{"compound": "monoclinic SbSe₂", "space_group": "Cm", "method": "r2SCAN+rVV10", "average Bader charge of Sb [e]": 0.99, "average Bader charge of Se [e]": -0.49}
{"compound": "tetragonal PdMoZr₂", "space_group": "P4/mmm", "method": "DFT (r2SCAN)", "average Bader charge of Zr [e]": 1.27, "average Bader charge of Mo [e]": -1.17, "average Bader charge of Pd [e]": -1.38}
{"compound": "cubic N₂H₈PtCl₆", "space_group": "Fm3̄m", "method": "r2SCAN+rVV10", "average Bader charge of N [e]": -1.13, "average Bader charge of H [e]": 0.49, "average Bader charge of Pt [e]": 1.08, "average Bader charge of Cl [e]": -0.46}
{"compound": "cubic RuMn₄Mo", "space_group": "F4̄3m", "method": "DFT (r2SCAN)", "average Bader charge of Mo [e]": 0.33, "average Bader charge of Mn [e]": 0.08, "average Bader charge of Ru [e]": -0.66}
{"compound": "tetragonal Ga₄Au₃CuSr₂", "space_group": "P4̄m2", "method": "DFT (r2SCAN)", "average Bader charge of Sr [e]": 1.43, "average Bader charge of Cu [e]": -0.29, "average Bader charge of Au [e]": -1.18, "average Bader charge of Ga [e]": 0.24}
{"compound": "monoclinic C₈H₄₀N₄O₁₆P₄", "space_group": "P2₁/c", "method": "r2SCAN+rVV10", "average Bader charge of C [e]": 0.26, "average Bader charge of H [e]": 0.28, "average Bader charge of P [e]": 3.87, "average Bader charge of O [e]": -1.52, "average Bader charge of N [e]": -1.14}
{"compound": "AgTe2", "space_group": "Pa-3", "method": "r2SCAN+rVV10", "average Bader charge of Ag [e]": 0.18, "average Bader charge of Te [e]": -0.09}
{"compound": "tetragonal BiGa₂Rh₅Y₂", "space_group": "P4/mbm", "method": "DFT (r2SCAN)", "average Bader charge of Y [e]": 1.75, "average Bader charge of Rh [e]": -0.82, "average Bader charge of Ga [e]": 0.22, "average Bader charge of Bi [e]": 0.17}
{"compound": "orthorhombic KCsSe", "space_group": "Pnma", "method": "r2SCAN+rVV10", "average Bader charge of Cs [e]": 0.73, "average Bader charge of K [e]": 0.77, "average Bader charge of Se [e]": -1.50}
{"compound": "rhombohedral Ir₂La₄Se", "space_group": "R3̄m", "method": "r2SCAN+rVV10", "average Bader charge of La [e]": 1.29, "average Bader charge of Ir [e]": -1.92, "average Bader charge of Se [e]": -1.34}
{"compound": "orthorhombic Cu₃PtLa₃", "space_group": "Imm2", "method": "DFT (r2SCAN)", "average Bader charge of La [e]": 1.33, "average Bader charge of Pt [e]": -1.45, "average Bader charge of Cu [e]": -0.84}
{"compound": "orthorhombic Ga₃PtBa₄", "space_group": "Pmm2", "method": "DFT (r2SCAN)", "average Bader charge of Ba [e]": 1.08, "average Bader charge of Pt [e]": -1.67, "average Bader charge of Ga [e]": -0.89}
{"compound": "hexagonal Ni₄ScB", "space_group": "P6/mmm", "method": "DFT (r2SCAN)", "average Bader charge of Sc [e]": 1.66, "average Bader charge of Ni [e]": -0.34, "average Bader charge of B [e]": -0.28}
{"compound": "La7Ir3", "space_group": "P63mc", "method": "DFT (r2SCAN)", "average Bader charge of La [e]": 0.90, "average Bader charge of Ir [e]": -2.10}
{"compound": "rhombohedral YLi₂AtO₆", "space_group": "R3̄", "method": "DFT (r2SCAN)", "average Bader charge of Li [e]": 0.90, "average Bader charge of Y [e]": 2.32, "average Bader charge of At [e]": 3.38, "average Bader charge of O [e]": -1.25}
{"compound": "hexagonal Sn₂Ga₃RhSc₃", "space_group": "P6̄2m", "method": "DFT (r2SCAN)", "average Bader charge of Sc [e]": 1.50, "average Bader charge of Rh [e]": -1.40, "average Bader charge of Ga [e]": -0.10, "average Bader charge of Sn [e]": -1.40}
{"compound": "orthorhombic TeSe", "space_group": "Cmcm", "method": "r2SCAN+rVV10", "average Bader charge of Te [e]": 0.30, "average Bader charge of Se [e]": -0.30}
{"compound": "SrY3Mg4", "space_group": "P4/mmm", "method": "DFT (r2SCAN)", "average Bader charge of Sr [e]": 1.12, "average Bader charge of Y [e]": 0.93, "average Bader charge of Mg [e]": -0.97}
{"compound": "TlUSbO6", "space_group": "Imma", "method": "DFT (r2SCAN)", "average Bader charge of Tl [e]": 0.85, "average Bader charge of U [e]": 3.06, "average Bader charge of Sb [e]": 3.12, "average Bader charge of O [e]": -1.17}
{"compound": "tetragonal Ir₁₂HfSc₃", "space_group": "P4/mmm", "method": "DFT (r2SCAN)", "average Bader charge of Sc [e]": 1.64, "average Bader charge of Hf [e]": 1.90, "average Bader charge of Ir [e]": -0.57}
{"compound": "rhombohedral HfAuN", "space_group": "R3̄m", "method": "DFT (r2SCAN)", "average Bader charge of Au [e]": -0.59, "average Bader charge of Hf [e]": 2.32, "average Bader charge of N [e]": -1.73}
{"compound": "rhombohedral Fe₃Nb₂Ge", "space_group": "R3̄m", "method": "DFT (r2SCAN)", "average Bader charge of Nb [e]": 0.83, "average Bader charge of Fe [e]": -0.29, "average Bader charge of Ge [e]": -0.78}
{"compound": "tetragonal Sn₂Pd₂Y", "space_group": "P4/nmm", "method": "DFT (r2SCAN)", "average Bader charge of Y [e]": 1.76, "average Bader charge of Pd [e]": -0.99, "average Bader charge of Sn [e]": 0.11}
{"compound": "tetragonal GaCuAu₂", "space_group": "P4/mmm", "method": "DFT (r2SCAN)", "average Bader charge of Au [e]": -0.53, "average Bader charge of Cu [e]": 0.37, "average Bader charge of Ga [e]": 0.70}
{"compound": "triclinic AuRbI₆", "space_group": "P1̄", "method": "r2SCAN+rVV10", "average Bader charge of Rb [e]": 0.84, "average Bader charge of Au [e]": 0.12, "average Bader charge of I [e]": -0.16}
{"compound": "trigonal Cr₂AlBa₂F₁₁", "space_group": "P3₂", "method": "r2SCAN+U", "average Bader charge of Ba [e]": 1.77, "average Bader charge of Al [e]": 2.63, "average Bader charge of Cr [e]": 1.58, "average Bader charge of F [e]": -0.85}
{"compound": "tetragonal Ru₅Ta₃B₂", "space_group": "P4/mbm", "method": "DFT (r2SCAN)", "average Bader charge of Ta [e]": 1.38, "average Bader charge of Ru [e]": -0.72, "average Bader charge of B [e]": -0.28}
{"compound": "langbeinite-type W₃Mg₂Cs₂O₁₂", "method": "DFT (r2SCAN)", "average Bader charge of Cs [e]": 0.89, "average Bader charge of Mg [e]": 1.79, "average Bader charge of W [e]": 2.93, "average Bader charge of O [e]": -1.18}
{"compound": "D1a Ni₄W", "method": "DFT (r2SCAN)", "average Bader charge of W [e]": 0.84, "average Bader charge of Ni [e]": -0.21}
{"compound": "triclinic SnI₄O₁₂", "space_group": "P1̄", "method": "r2SCAN+rVV10", "average Bader charge of Sn [e]": 2.66, "average Bader charge of I [e]": 2.75, "average Bader charge of O [e]": -1.14}
{"compound": "B2 AgGd", "method": "DFT (r2SCAN)", "average Bader charge of Gd [e]": 1.40, "average Bader charge of Ag [e]": -1.40}
{"compound": "monoclinic PuBeCeN₃", "space_group": "P2₁/m", "method": "DFT (r2SCAN)", "average Bader charge of Ce [e]": 1.93, "average Bader charge of Be [e]": 1.69, "average Bader charge of Pu [e]": 1.93, "average Bader charge of N [e]": -1.85}